Calculated properties

formula & symmetry & system & theory & remark & thermopower at 300 K for a doping level of 1e+18 cm⁻³ [μV/K] & thermopower at 300 K for a doping level of 1e+19 cm⁻³ [μV/K] & thermopower at 300 K for a doping level of 1e+20 cm⁻³ [μV/K] & thermopower at 300 K for a doping level of 1e+21 cm⁻³ [μV/K] \\
\hline
As1 Rh1 Sb1 & P21/c & holes in the valence band & r2SCAN + SOC & The undoped crystal's own electrons and holes change the coefficient by 10 μV/K or more up to 10¹⁹ per cm³ at 600 K and up to 10²⁰ at 900 K, and the second set's often at heavier doping and lower temperature too. Those values hang on the gap, and on giving electrons and holes the same relaxation time. r2SCAN usually makes a gap too narrow. HSE06 gives these bands a gap of 0.59 eV & 551 & 356 & 180 & 60 \\
O14 P2 Sr2 Te2 Zn3 & P21/c & conduction-band electrons & r2SCAN + SOC & - & -552 & -355 & -166 & -47 \\
Ag1 In1 Mg2 Te4 & I-42m & holes in the valence band & HSE06 + SOC & - & 501 & 305 & 132 & 38 \\
RbBrF6 (rubidium hexafluoridobromate(V)) & R-3m & holes in the valence band & HSE06 + SOC & The holes are so heavy that they may hop rather than move in bands, which the calculation assumes & 760 & 562 & 364 & 176 \\
Ge3 Ir1 La1 & I4mm & conduction-band electrons & r2SCAN + SOC & The undoped crystal's own electrons and holes change the coefficient by 10 μV/K or more up to 10²¹ per cm³ at 300 K, up to 10²¹ at 600 K and up to 10²¹ at 900 K, and the second set's often at heavier doping and lower temperature too. Those values, of which some even have their sign reversed, hang on the overlap, and on giving electrons and holes the same relaxation time. HSE06 gives these bands no gap & 2 & 2 & 2 & 2 \\
AuRhS2 & R-3m & electrons & HSE06 + SOC & - & -529 & -333 & -152 & -43 \\
Ag3 Nb1 S4 & P-43m & conduction-band electrons & r2SCAN + SOC & - & -636 & -438 & -245 & -86 \\
HfP2 (hafnium diphosphide) & Pnma & holes in the valence band & HSE06 + SOC & - & 1 & 1 & 2 & 8 \\